First-principles data

When a slab model of the (110) surface of MoTiC (around 8 angstroms thick, outermost titanium swapped out for zirconium) is calculated with PBEsol, the average nearest-neighbour interatomic distance is 2.053 Å, the out-of-plane distance between the outermost atoms is 6.405 Å and the nearest-neighbor distance between a substituted site and the rest of the film is 2.132 Å.
When CoPSe(010) surface in Pca21, orthorhombic (thickness t = 11.1 Å) is calculated with HSE06, the average nearest-neighbour interatomic distance is 2.235 Å, the geometric slab thickness excluding atomic radii is 9.763 Å and the separation of the closest pair of atoms is 2.169 Å.
When CoNbP(010) surface in Pnma, orthorhombic (thickness t = 7.1 Å) is calculated with r2SCAN, the average nearest-neighbour interatomic distance is 2.301 Å, the geometric slab thickness excluding atomic radii is 5.545 Å and the separation of the closest pair of atoms is 2.167 Å.
When the (11-20) surface of BaSrCu2Si2 in P-3m1 (8.2 Å film) is calculated with r2SCAN, the average nearest-neighbour interatomic distance is 2.602 Å, the geometric slab thickness excluding atomic radii is 6.680 Å and the separation of the closest pair of atoms is 2.281 Å.
When a two-dimensional crystal of V3GaIn2C3Ge3 is calculated with r2SCAN, the average nearest-neighbour interatomic distance is 2.280 Å, the out-of-plane distance between the outermost atoms is 4.995 Å, the lattice parameter along the a axis is 5.077 Å, the mean bond length at the In site for 9-fold coordination is 2.954 Å and the mean bond length at the Ga site for 9-fold coordination is 2.871 Å.
When a two-dimensional crystal of Bi2Sb2S3Te3 in Pm, monoclinic (N = 2 layers) is calculated with r²SCAN+D3(BJ), the average nearest-neighbour interatomic distance is 2.788 Å, the out-of-plane distance between the outermost atoms is 17.74 Å and the average interlayer distance d is 10.21 Å.
When NbBa2Li3N4(001) surface in C2/c, monoclinic (thickness t = 19.1 Å) is calculated with HSE06, the average nearest-neighbour interatomic distance is 2.113 Å, the geometric slab thickness excluding atomic radii is 17.96 Å and the separation of the closest pair of atoms is 1.850 Å.
When In2Au3Pd(100) surface in C2/m, monoclinic (thickness t = 12.0 Å) is calculated with PBEsol, the average nearest-neighbour interatomic distance is 2.751 Å, the geometric slab thickness excluding atomic radii is 11.30 Å and the separation of the closest pair of atoms is 2.646 Å.
We ran r2SCAN on the (11-20) surface of PtPd2Ge4 in R-3m (5.9 Å film) and found that its average nearest-neighbour interatomic distance is 2.476 Å, its geometric slab thickness excluding atomic radii is 4.194 Å and its separation of the closest pair of atoms is 2.446 Å.
When the (001) surface of CdZrF6 in Fm-3m (8.4 Å film) is calculated with HSE06, the average nearest-neighbour interatomic distance is 2.025 Å, the geometric slab thickness excluding atomic radii is 8.469 Å and the separation of the closest pair of atoms is 1.897 Å.
When the (100) surface of U2Pt2In in P42/mnm (14.8 Å film) is calculated with PBEsol, the average nearest-neighbour interatomic distance is 2.721 Å, the geometric slab thickness excluding atomic radii is 13.61 Å and the separation of the closest pair of atoms is 2.505 Å.
When Rh3HfGe2(10-10) surface in P63/mmc, hexagonal (thickness t = 11.0 Å) is calculated with r2SCAN, the average nearest-neighbour interatomic distance is 2.527 Å, the geometric slab thickness excluding atomic radii is 9.741 Å and the separation of the closest pair of atoms is 2.365 Å.